DFT results

Task: estimate the DFT (r2SCAN) result for Ca₂ScPd₉ [P4/mmm].
Answer: Sc 3d orbital occupancy per atom 1.7, E_F-referenced center of mass of the occupied Sc 3d partial DOS -2.68 eV, Pd 4d orbital occupancy per atom 9.5 and E_F-referenced center of mass of the occupied Pd 4d partial DOS -2.41 eV

Q: What does DFT (r2SCAN) give for lithium hexafluoroplatinate(IV) [P4₂/mnm]?
A: The EFG tensor eigenvalue V_zz for Li is 0.028 ×10²¹ V/m², the EFG asymmetry parameter η at the Li site is 0.76, the abs(C_Q) for Li is 0.027 MHz and the highest zero-field quadrupole resonance frequency of the Li nuclei is 0.015 MHz.

Task: estimate the r2SCAN+rVV10 result for ThSnI₆ [P3̄1c].
Answer: ∂E_g/∂p -147 meV/GPa, theoretical dE_g/d ln V 2.78 eV, theoretical direct-gap volume deformation potential a_V 2.58 eV and bulk modulus (K) 19.0 GPa

Task: estimate the DFT (r2SCAN) result for Ag2MnSnS4 [I-4].
Answer: bulk-to-shear modulus ratio 4.07, speed of sound (longitudinal) 4.09 km s⁻¹, shear sound velocity 1.76 km s⁻¹, average sound velocity 1.99 km s⁻¹, T_D 207 K and minimum lattice contribution to the thermal conductivity 0.52 W/(m·K)

Task: estimate the hybrid DFT (HSE06) result for Na₆MnSe₄ [P6₃mc].
Answer: theoretical minimum direct band gap 2.62 eV

Q: What does DFT (r2SCAN) give for Nb₁₂AlSn₃ [Pmmm]?
A: The C44 is 31.6 GPa, the C55 is 30.0 GPa and the C66 is 29.7 GPa.

Q: What does DFT (r2SCAN) give for LiLaBe₂H₈ [P3̄]?
A: The ab-plane hole mass is 1.2 m_0 and the hole effective mass along [001] is 1.3 m_0.

Q: What does DFT (r2SCAN) give for NbFeCo2 [P4/mmm]?
A: The bulk elastic modulus is 187 GPa.

Q: What does r2SCAN+rVV10 give for La₄SiSe₂S [P2/m]?
A: The unscreened Drude ħω_p is 3.77 eV, the minimum Drude plasma frequency over polarization directions is 3.55 eV, the first (lowest) plasmon energy is 11.70 eV, the α_s (opaque sample) is 61 %, the VLT (10 nm film) is 58 % and the width of the photon-energy range with hyperbolic dispersion is 0.00 eV.

Q: What does DFT (r2SCAN) give for ordered Sr₂.₅Ca₀.₅Zn₂ [P4/mmm]?
A: The spectral reflectance R(λ) at 450 nm is 60 %, the spectral reflectance R(λ) at 550 nm is 59 %, the spectral reflectance R(λ) at 633 nm is 65 % and the spectral reflectance R(λ) at 650 nm is 65 %.

Q: What does DFT (r2SCAN) give for MgPt5Zn4 [P4/mmm]?
A: The interband contribution to ε_2 at 0.5 eV is 56, the interband contribution to ε_2 at 0.75 eV is 20, the interband contribution to ε_2 at 1 eV is 15, the interband contribution to ε_2 at 1.25 eV is 15, the interband contribution to ε_2 at 1.5 eV is 17 and the interband contribution to ε_2 at 2 eV is 14.

Task: estimate the DFT (r2SCAN) result for TiCoPdGa [F4̄3m].
Answer: mean atoms-in-molecules (AIM) basin volume for Ti 9.6 Å3, mean atoms-in-molecules (AIM) basin volume for Co 13.9 Å3, mean atoms-in-molecules (AIM) basin volume for Pd 18.4 Å3 and mean atoms-in-molecules (AIM) basin volume for Ga 13.5 Å3

Task: estimate the DFT (r2SCAN) result for Ca₂Au₃In₄Si₂ [Cmmm].
Answer: Re ε_r at 633 nm wavelength -3.4 and dielectric loss factor ε″ at 633 nm wavelength 17

Task: estimate the r2SCAN+rVV10 result for C₈H₁₆N₂O₃ [P1̄].
Answer: ∂E_g/∂p -11.9 meV/GPa, theoretical dE_g/d ln V 0.18 eV, theoretical direct-gap volume deformation potential a_V 0.74 eV and bulk modulus (K) 14.9 GPa

Q: What does r2SCAN+rVV10 give for Sr₃AsP₂ [P6̄2m]?
A: The cell volume per atom is 29.0 A^3/atom.

Task: estimate the DFT (r2SCAN) result for RuRh₆Pt₅ [Immm].
Answer: Re ε_r at 633 nm wavelength -32 and dielectric loss factor ε″ at 633 nm wavelength 29

Q: What does DFT (r2SCAN) give for SrAgAlF₆ [P3̄1c]?
A: The theoretical VBM–CBM gap is 3.56 eV.

Q: What does DFT (r2SCAN) give for Sc₂Co₄GaGe₃ [P4̄m2]?
A: The C11 is 169 GPa, the C12 is 129 GPa, the C13 is 123 GPa, the C33 is 157 GPa, the C44 is 48.0 GPa and the C66 is 66.4 GPa.

Task: estimate the r2SCAN+rVV10 result for RbMgAsCl₆ [P312].
Answer: average Bader charge of Rb 0.89 e, average Bader charge of Mg 1.74 e, average Bader charge of As 1.38 e and average Bader charge of Cl -0.67 e

Q: What does r2SCAN+U give for LiCaTiF₆ [Cc]?
A: The mean atoms-in-molecules (AIM) basin volume for Li is 2.9 Å3, the mean atoms-in-molecules (AIM) basin volume for Ca is 12.0 Å3, the mean atoms-in-molecules (AIM) basin volume for Ti is 8.0 Å3 and the mean atoms-in-molecules (AIM) basin volume for F is 15.1 Å3.

Task: estimate the DFT (r2SCAN) result for La₃Mg₄ [I4/mmm].
Answer: mean atoms-in-molecules (AIM) basin volume for La 33.9 Å3 and mean atoms-in-molecules (AIM) basin volume for Mg 26.0 Å3

Task: estimate the r2SCAN+rVV10 result for AgGaGeSe₄ [I4̄].
Answer: C11 55.5 GPa, C12 24.3 GPa, C13 35.3 GPa, C33 57.2 GPa, C44 28.8 GPa and C66 25.8 GPa

Q: What does r2SCAN+rVV10 give for AgNb2Te4 [Pm]?
A: The position of the reflectivity dip is 620 nm and the reflectivity at the dip wavelength is 34 %.

Q: What does r2SCAN+rVV10 give for Tl₂Ba₃I₈ [C2/m]?
A: The average Bader charge of Tl is 0.61 e, the average Bader charge of Ba is 1.50 e and the average Bader charge of I is -0.72 e.

Q: What does DFT (r2SCAN) give for Pd3PtCu4 [P4/mmm]?
A: The density of states at the Fermi level is 0.55 per eV per atom.

Q: What does hybrid DFT (HSE06) give for MnPt₂O₆ [P3̄1m]?
A: The theoretical VBM–CBM gap is 1.15 eV.

Q: What does DFT (r2SCAN) give for Li4Pd2TlGe [P-4m2]?
A: The Re ε_r at 633 nm wavelength is -12 and the dielectric loss factor ε″ at 633 nm wavelength is 3.8.

Q: What does r2SCAN+U shifted to the HSE06 gap give for RaU(PO₄)₂ [C2/c]?
A: The direct optical absorption onset E_onset at 1 μm⁻¹ is 3.71 eV, the theoretical absorption edge offset above E_g is 0.35 eV, the direct optical absorption onset E_onset at 10 μm⁻¹ is 6.20 eV, the direct-transition absorption coefficient α(589 nm) is 0.00 per μm and the photovoltaic efficiency limit of a 0.5 μm film from direct optical transitions is 0.7 %.

Q: What does DFT (r2SCAN) give for Ni₂ZnP [Pnma]?
A: The ω_p is 3.08 eV, the root mean square (RMS) electron velocity on the Fermi surface is 4.16 ×10⁵ m/s, the bulk resistivity × electron mean free path is 22.8 ×10⁻¹⁶ Ω m², the min. plasma freq. is 2.72 eV, the max. plasma freq. is 3.43 eV and the resistivity × MFP along the best axis is 18.7 ×10⁻¹⁶ Ω m².

Q: What does r2SCAN+rVV10 give for CsIn₂Br₃ [Pmc2₁]?
A: The electron effective mass m* is 0.53 m_0.

Task: estimate the DFT (r2SCAN) result for Ti₂AlC [R3̄m].
Answer: mean atoms-in-molecules (AIM) basin volume for Ti 10.0 Å3, mean atoms-in-molecules (AIM) basin volume for Al 22.8 Å3 and mean atoms-in-molecules (AIM) basin volume for C 12.9 Å3

Task: estimate the DFT (r2SCAN) result for wurtzite beryllium selenide [P6₃mc].
Answer: mean atoms-in-molecules (AIM) basin volume for Be 2.3 Å3 and mean atoms-in-molecules (AIM) basin volume for Se 32.1 Å3